Calculated properties

With RPBE, we obtain for Cl at a vacancy of Al near Al on Zr's site in AlZr (Cmcm) (remark: not checked against measurements; may depend on the cell's size) a formation energy relative to that of off-center Cl on Zr's site of -0.73 eV.